rhombohedral HfZrVTe<sub>6</sub> (R3, #146); HSE06+D3(BJ); computed E<sub>gap</sub> 0.00 eV
tetragonal La<sub>5</sub>PSe<sub>4</sub> (I4/mmm, #139), (1 1 0) facet, film 9.0 angstroms in thickness; r2SCAN+rVV10; specific surface energy 0.73 J/m2
CaY3 (P-6m2); r2SCAN; unit cell dimension a 3.686 angstrom; unit-cell parameter c 12.03 angstrom
tetragonal ScPd<sub>5</sub>Te (P4/mmm, #123), substitutional P on the Te site, substitution level 1/4; PBEsol; ΔE<sub>sub</sub> -0.63 eV
tetragonal Hf<sub>3</sub>Ge<sub>2</sub> (P4/mbm, #127), substitutional Mg on the Ge site, substitution level 1/12; optB88-vdW; DOS near E<sub>F</sub> (about ±0.4 eV) 0.708 states/eV per atom
HoNiBi (F-43m); r2SCAN; volume 22.6 A^3/atom
beta-BaV<sub>2</sub>P<sub>4</sub>O<sub>14</sub>, substitutional Sn on the vanadium site, substitution level 1/4; r2SCAN; total spin magnetic moment of the cell 7 Bohr magnetons; maximum local spin moment 2.171 Bohr magnetons
PdSnSe<sub>4</sub>, neutral Se-on-Sn antisite defect in a sheet, supercell size: 36 atoms, reference: pure elements; rev-vdW-DF2 (remark: doubtful: it includes the strain energy of another functional's geometry); formation energy E<sub>f</sub> 1.30 eV